Calculated properties

O-vacancy defect in a-In-Ga-Zn-O of metal composition In:Ga:Zn = 2:1:1 (atomic), sample of 32 electron-trapping sites, Fermi energy at the conduction band edge by HSE06 (relaxed in HSE06) (remark: a learned potential made the glass; not checked against measurements) → percentage of sites whose stable charge state is +2 72 %, percentage of sites whose stable charge state is 0 28 %